Simulation summary

At the RPBE ΔSCF on r2SCAN+rVV10 geometries level, a surface Al atom (bonded to 8 Al, and to N of the adsorbate; level with the adsorbate-free surface's top heavy atom; one of 2 alike) beside the adsorbed product of the step N2H4 → NHNH2* + H* (N2H4 dissociates at a bond to H) on bare Al(111) (coverage 0.91 per nm²) (remark: its lab check passed, but had no case like this; the product may have lower forms) shows a BE(Al 2p3/2) relative to the Fermi edge with single-line experimental calibration of 73.02 eV and a XPS chemical shift of Al 2p3/2 from the substrate component of 0.37 eV.

At the r2SCAN level, a pair made of a Ca dopant on an Y site and a Ge dopant on an Y site in cubic yttrium oxide (Ia-3, #206) (q = 0, 6-fold coordinated Y site, host Y–O bond lengths 2.25–2.33 Å) (remark: such values missed their lab check) shows an O 1s binding energy shift relative to defect-free bulk in the initial-state approximation (single atom 3.3 Å from the defect centre) of -0.43 eV, an O 1s binding energy shift relative to defect-free bulk in the initial-state approximation (single atom 3.6 Å from the defect centre) of -0.43 eV, an O 1s binding energy shift relative to defect-free bulk in the initial-state approximation (single atom 3.7 Å from the defect centre) of 1.06 eV, an O 1s binding energy shift relative to defect-free bulk in the initial-state approximation (single atom 4.0 Å from the defect centre) of -0.34 eV and an O 1s binding energy shift relative to defect-free bulk in the initial-state approximation (single atom 4.3 Å from the defect centre) of -0.26 eV.